crystal, space group, system, method, calculated Eg^dir [eV]
SrGaSiH, P3m1, "(11-20) surface, 8.3 Å film", HSE06, 1.131
Al5P4Sb, Cm, "(010) surface, 5.9 Å film", HSE12s, 0.934
Zr₃Ti₂S₁₀, "C2/m, No. 12", -, HSE06+D3(BJ), 1.203
HfS₂ (hafnium(IV) sulfide), "R3̄m, No. 166", -, evGW0@PBEsol, 3.234